When adsorbed atomic S on the (111) surface of Pt (space group Fm-3m) (unreconstructed, with the B step (close-packed, with a triangular microfacet), on the vicinal (332) surface with terraces 12.8 Å wide, one S per 8.3 Å of step, with S in the terrace's middle, in an hcp hollow, bonded to 3 Pt of the terrace) is calculated with DFT (PBEsol) (remark: not checked against measurements; on a coarse k-mesh; may be a saddle), the site energy referenced to the most favourable position at the centre of the terrace is 0.18 eV.